DFT results

crystal	symmetry	method	result
Hf$_{4}$CuGeC$_{2}$	P$\bar{6}$m2	PET-OMAD-S (machine-learned potential)	G$_{Hill}$ 73.67 GPa; VRH-averaged elastic modulus E 189.2 GPa; elastic constant C$_{11}$ 258.1 GPa; elastic constant C$_{12}$ 95.90 GPa; elastic constant C$_{13}$ 94.42 GPa; elastic constant C$_{33}$ 232.7 GPa
F6NaRh	R-3	CHGNet 0.3.0 (machine-learned potential)	G$_{Hill}$ 5.60 GPa; VRH-averaged elastic modulus E 15.32 GPa; elastic constant C$_{11}$ 24.94 GPa; elastic constant C$_{12}$ 12.90 GPa; elastic constant C$_{13}$ 17.53 GPa; elastic constant C$_{33}$ 32.95 GPa
Nb$_{2}$AuC	P6$_{3}$/mmc	PET-OMat-S (machine-learned potential)	G$_{Hill}$ 66.80 GPa; VRH-averaged elastic modulus E 177.8 GPa; elastic constant C$_{11}$ 262.4 GPa; elastic constant C$_{12}$ 107.9 GPa; elastic constant C$_{13}$ 143.4 GPa; elastic constant C$_{33}$ 265.5 GPa
Ca$_{3}$Al$_{2}$GaSi$_{2}$TaO$_{14}$	C2	SevenNet-0 (machine-learned potential)	G$_{Hill}$ 36.66 GPa; VRH-averaged elastic modulus E 97.82 GPa; highest Γ-point phonon frequency of the simulation cell 963.6 cm⁻¹; energy relative to the composition-weighted average of Ca$_{3}$Ga$_{3}$Si$_{2}$TaO$_{14}$ and Ca$_{3}$Al$_{3}$Si$_{2}$TaO$_{14}$ in their P321 forms 0.100 meV/atom; Poisson's ratio (Hill) 0.334; polycrystalline P-wave velocity 6.007 km s⁻¹
KVCl$_{6}$	F$\bar{4}$3m	MACE-MPA-0 (machine-learned potential)	G$_{Hill}$ 2.65 GPa; VRH-averaged elastic modulus E 6.92 GPa; elastic constant C$_{11}$ 8.32 GPa; elastic constant C$_{12}$ 4.80 GPa; elastic constant C$_{44}$ 3.48 GPa; Poisson's ratio (Hill) 0.307
SrCaAgAs	F$\bar{4}$3m	PET-OMAD-S (machine-learned potential)	G$_{Hill}$ 25.70 GPa; VRH-averaged elastic modulus E 64.19 GPa; elastic constant C$_{11}$ 89.35 GPa; elastic constant C$_{12}$ 19.21 GPa; elastic constant C$_{44}$ 20.84 GPa; Poisson's ratio (Hill) 0.249
Pt$_{4}$Mg$_{3}$In$_{5}$	P$\bar{4}$3m	PET-OMat-S (machine-learned potential)	G$_{Hill}$ 13.70 GPa; VRH-averaged elastic modulus E 38.93 GPa; highest Γ-point phonon frequency of the simulation cell 217.6 cm⁻¹; energy relative to the composition-weighted average of PtIn$_{2}$ and PtMg$_{2}$ in their Fm$\bar{3}$m forms -28.94 meV/atom; Poisson's ratio (Hill) 0.421; polycrystalline P-wave velocity 3.335 km s⁻¹
ordered Al$_{1.5}$Ga$_{0.5}$S$_{3}$	P1	PET-OMat-S+D3(BJ) (machine-learned potential)	G$_{Hill}$ 28.02 GPa; VRH-averaged elastic modulus E 67.88 GPa; highest Γ-point phonon frequency of the simulation cell 502.8 cm⁻¹; energy relative to the composition-weighted average of Ga$_{2}$S$_{3}$ and Al$_{2}$S$_{3}$ in their Cc forms 1.771 meV/atom; Poisson's ratio (Hill) 0.211; polycrystalline P-wave velocity 5.314 km s⁻¹
NiCuIn$_{4}$	P4/mmm	PET-OMat-S (machine-learned potential)	G$_{Hill}$ 28.17 GPa; VRH-averaged elastic modulus E 73.28 GPa; elastic constant C$_{11}$ 99.12 GPa; elastic constant C$_{12}$ 45.94 GPa; elastic constant C$_{13}$ 40.54 GPa; elastic constant C$_{33}$ 99.07 GPa
Sc$_{6}$Zn$_{2}$CO	Fm$\bar{3}$m	HSE06	G$_{Hill}$ 84.81 GPa; VRH-averaged elastic modulus E 199.6 GPa; highest Γ-point phonon frequency of the simulation cell 571.8 cm⁻¹; Poisson's ratio (Hill) 0.177; polycrystalline P-wave velocity 7.259 km s⁻¹; polycrystalline transverse sound velocity 4.549 km s⁻¹
AgSi$_{2}$P$_{3}$	Imm2	PBEsol	G$_{Hill}$ 41.11 GPa; VRH-averaged elastic modulus E 107.8 GPa; Poisson's ratio (Hill) 0.311; polycrystalline P-wave velocity 6.341 km s⁻¹; polycrystalline transverse sound velocity 3.323 km s⁻¹; Debye temperature derived from elastic moduli 413.9 K
LaFeF$_{6}$	Fm$\bar{3}$m	CAM-B3LYP	G$_{Hill}$ 30.24 GPa; VRH-averaged elastic modulus E 80.77 GPa; elastic constant C$_{11}$ 202.7 GPa; elastic constant C$_{12}$ 21.19 GPa; elastic constant C$_{44}$ 11.31 GPa; maximum local spin moment 4.290 Bohr magnetons